PET-OMAD-S (machine-learned potential) predicts that BaLaIn2 (P4/mmm) has a V/N of 32.9 Å^3/atom.

AM05 predicts that Mg3ZnS3Se (R3m) (+1.5% (11-20) biaxial strain, out-of-plane dimension fixed) has a calculated E_gap of 2.06 eV.

M05 gives CaBr2 (R-3m) a calculated smallest direct gap of 7.020 eV.

PBEsol gives Ti4NiAg (P4/mmm) a N(E) within ~0.4 eV of EF of 0.762 states/eV per atom and a maximum zone-centre phonon frequency ω_max of the modelled cell of 315.1 cm⁻¹.

PET-OMat-S (machine-learned potential) predicts that Zr2Co2Ag (C2/m) has a V/N of 16.6 Å^3/atom.

r2SCAN gives Zn2Cd2SeTe3 (P3m1) a calculated smallest direct gap of 0.651 eV.

Stillinger-Weber (force field) gives Cd2Hg2SeTe3 (P3m1) a min. optical phonon freq. at Γ (imag. as negative) of 29.60 cm⁻¹.

PBEsol predicts that quartz-type GeO2 has a mass density of 4.252 g/cm³, a mean nearest-neighbour (NN) spacing of 1.752 Å, a cell parameter a of 4.987 Å, a lattice parameter c of 5.691 Å and a ⟨dNN⟩ (Ge site, 4-fold coordination) of 1.755 Å. Experimentally, it has a density of 4.28 g/cm³ (hexagonal quartz-like) and a = 4.982, c = 5.659 Å (hexagonal).